{"formula": "bare Rh(111)", "case": "surface Rh atom (bonded to 9 Rh, and to S of the adsorbate; 0.1 Å above the adsorbate-free surface's top heavy atom; one of 2 alike) beside intact adsorbed SO2, coverage 1.01 per nm²", "xc": "RPBE ΔSCF on r2SCAN+rVV10 geometries", "core-level Rh 3d5/2 binding energy (from the Fermi level, calibrated to one measured line) [eV]": 307.05, "core-level Rh 3d5/2 binding-energy shift (relative to the substrate's own line) [eV]": -0.17}